First-principles data

When the point defect Zr_{Bi} (site 1 of 2) in Bi2InSb3Te9 in P3m1, trigonal (1 in 6) is calculated with LDA (remark: doubtful: it includes the strain energy of another functional's geometry), the substitutional energy is -1.4 eV.